Simulation summary

Compound; Method; Remark; Result
adsorbed Au monomer on Cu(110) stretched biaxially by 1.5%; r2SCAN+rVV10; not checked against measurements; "adatom migration barrier for hopping in the most favorable direction 0.396 eV; activation energy for adatom hopping in the second easiest direction 1.190 eV; exchange diffusion barrier with a surface atom 0.395 eV"
a single Pt adatom on Mo(110) under 3% of biaxial tension; r2SCAN+rVV10; not checked against measurements; adatom migration barrier for hopping in the most favorable direction 0.553 eV